Computed values

reconstructed variant of F-bearing amorphous Al<sub>2</sub>O<sub>3</sub>, one impact of a neutral 50 eV Ar atom, incident along the normal, aimed at a point 0.1 Å from the middle of the widest gap between the top atoms, on a line that passes 0.39 Å from Al 1.4 Å below the top and 1.55 Å from O 0.9 Å below the top, slab at 0 K, depths below the host's highest atom, negative above it by r2SCAN molecular dynamics (remark: the slab is thin for this impact; one trajectory, not a mean; a learned potential made the glass) -> depth of the projectile (at 0.8 fs) -2.49 Å, depth of the projectile (at 5 fs) -1.84 Å, depth of the projectile (at 9.2 fs) -1.19 Å, depth of the projectile (at 13.4 fs) -0.55 Å, depth of the projectile (at 18.6 fs) 0.14 Å, depth of the projectile (at 19.6 fs) 0.23 Å
bare a-InGaZnO<sub>4</sub> surface, one impact of a neutral 25 eV Ar atom, incident along the normal, on a line that passes 1.57 Å from Ga 1.9 Å below the top and 1.76 Å from O 2.2 Å below the top, slab at 0 K, depths below the host's highest atom, negative above it by r2SCAN molecular dynamics (remark: one trajectory, not a mean; a learned potential made the glass) -> depth of the projectile (at 1.2 fs) -1.72 Å, depth of the projectile (at 7.1 fs) -1.07 Å, depth of the projectile (at 13 fs) -0.42 Å, depth of the projectile (at 19 fs) 0.23 Å, depth of the projectile (at 25.1 fs) 0.87 Å, depth of the projectile (at 30.3 fs) 1.38 Å
clean Si(100) (p(2×2), buckled dimers), one impact of a neutral 35 eV Ar atom, incident along the normal, aimed at a point 0.1 Å from the middle of the widest gap between the top atoms, on a line that passes 2.00 Å from Si 1.4 Å below the top and 0.10 Å from Si 2.7 Å below the top, slab at 0 K, depths below the host's highest atom, negative above it by r2SCAN molecular dynamics (remark: the slab is thin for this impact; one trajectory, not a mean) -> depth of the projectile (at 1 fs) -2.17 Å, depth of the projectile (at 6 fs) -1.52 Å, depth of the projectile (at 11 fs) -0.87 Å, depth of the projectile (at 16.1 fs) -0.22 Å, depth of the projectile (at 21.3 fs) 0.43 Å, depth of the projectile (at 26.9 fs) 1.07 Å
fluorinated monoclinic HfO<sub>2</sub>(-111) at a coverage of 18.3 F nm⁻², one impact of a neutral 25 eV Xe atom, incident along the normal, on a line that passes 1.14 Å from F 1.0 Å above the top and 1.30 Å from Hf 0.5 Å below the top, slab at 0 K, depths below the host's highest atom, negative above it by r2SCAN molecular dynamics (remark: one trajectory, not a mean) -> depth of the projectile (at 1.3 fs) -4.40 Å, depth of the projectile (at 11.6 fs) -3.78 Å, depth of the projectile (at 22.3 fs) -3.13 Å, depth of the projectile (at 33.1 fs) -2.50 Å, depth of the projectile (at 47.1 fs) -1.79 Å, depth of the projectile (at 63.2 fs) -1.13 Å
(2×1) O overlayer of 0.5 ML coverage on Mo(110), O in threefold hollows, one impact of a neutral 25 eV Ar atom, incident along the normal, aimed at a point 0.1 Å from the middle of the widest gap between the top atoms, on a line that passes 1.57 Å from Mo 0.1 Å below the top and 1.60 Å from Mo 0.1 Å below the top, slab at 0 K, depths below the host's highest atom, negative above it by r2SCAN molecular dynamics (remark: one trajectory, not a mean) -> depth of the projectile (at 35.7 fs) -0.51 Å, depth of the projectile (at 68 fs) -0.20 Å, depth of the projectile (at 119 fs) -1.42 Å, depth of the projectile (at 137 fs) -2.01 Å, depth of the projectile (at 155 fs) -2.63 Å, depth of the projectile (at 191 fs) -3.90 Å
SiO<sub>2</sub>(101) (α-cristobalite), 4.9 nm⁻² single silanols + 4.9 nm⁻² added HCl, one impact of a neutral 25 eV Ar atom, incident along the normal, on a line that passes 1.69 Å from H 0.7 Å above the top and 1.79 Å from O at the top, slab at 0 K, depths below the host's highest atom, negative above it by r2SCAN molecular dynamics (remark: one trajectory, not a mean) -> depth of the projectile (at 1.2 fs) -4.83 Å, depth of the projectile (at 7.1 fs) -4.18 Å, depth of the projectile (at 13 fs) -3.53 Å, depth of the projectile (at 18.9 fs) -2.88 Å, depth of the projectile (at 24.9 fs) -2.24 Å, depth of the projectile (at 30.9 fs) -1.59 Å
restructured a-Si<sub>3</sub>N<sub>4</sub> with NH<sub>2</sub> and NH, one impact of a neutral 50 eV Ar atom, incident at 75° from the normal, on a line that passes 0.93 Å from H 0.8 Å below the top and 1.55 Å from N 1.4 Å below the top, slab at 0 K, depths below the host's highest atom, negative above it by r2SCAN molecular dynamics (remark: one trajectory, not a mean; a learned potential made the glass) -> depth of the projectile (at 22.6 fs) -0.16 Å, depth of the projectile (at 27.2 fs) -0.14 Å, depth of the projectile (at 54.4 fs) -0.30 Å, depth of the projectile (at 81.6 fs) -0.55 Å, depth of the projectile (at 108.7 fs) -1.02 Å, depth of the projectile (at 135.8 fs) -1.69 Å
Si<sub>0.5</sub>Ge<sub>0.5</sub>(100)-(2×1):Cl surface with one Cl bonded to each dimer atom, one impact of a neutral 15 eV Ar atom, incident along the normal, aimed at a point 0.1 Å from the highest atom, which is Cl, on a line that passes 0.10 Å from Cl 2.0 Å above the top and 0.75 Å from Ge at the top, slab at 0 K, depths below the host's highest atom, negative above it by r2SCAN molecular dynamics (remark: one trajectory, not a mean) -> depth of the projectile (at 1.3 fs) -5.73 Å, depth of the projectile (at 8.9 fs) -5.08 Å, depth of the projectile (at 16.6 fs) -4.43 Å, depth of the projectile (at 25.1 fs) -3.79 Å, depth of the projectile (at 29.5 fs) -3.56 Å, depth of the projectile (at 54.4 fs) -3.58 Å
bare TiN(100), one impact of a neutral 50 eV Ar atom, incident at 55° from the normal, on a line that passes 1.00 Å from N at the top and 0.68 Å from Ti 0.2 Å below the top, slab at 0 K, depths below the host's highest atom, negative above it by r2SCAN molecular dynamics (remark: one trajectory, not a mean) -> depth of the projectile (at 26 fs) -1.81 Å, depth of the projectile (at 30.5 fs) -1.48 Å, depth of the projectile (at 44.7 fs) -1.03 Å, depth of the projectile (at 59.2 fs) -1.66 Å, depth of the projectile (at 76.9 fs) -2.79 Å, depth of the projectile (at 94.6 fs) -3.93 Å
GaN(0001) surface with Cl at three-quarter coverage with respect to the top Ga layer, one impact of a neutral 25 eV Kr atom, incident along the normal, on a line that passes 1.42 Å from Cl 1.8 Å above the top and 0.16 Å from Ga 0.1 Å below the top, slab at 0 K, depths below the host's highest atom, negative above it by r2SCAN molecular dynamics (remark: one trajectory, not a mean) -> depth of the projectile (at 66.5 fs) -1.40 Å, depth of the projectile (at 145.1 fs) -1.64 Å, depth of the projectile (at 209.7 fs) -2.83 Å, depth of the projectile (at 285.5 fs) -4.70 Å, depth of the projectile (at 330.4 fs) -6.00 Å
bare W(110), one impact of a neutral 50 eV Ar atom, incident along the normal, aimed at a point 0.1 Å from the middle of the widest gap between the top atoms, on a line that passes 1.57 Å from W at the top and 1.73 Å from W at the top, slab at 0 K, depths below the host's highest atom, negative above it by r2SCAN molecular dynamics (remark: one trajectory, not a mean) -> depth of the projectile (at 141.6 fs) -4.49 Å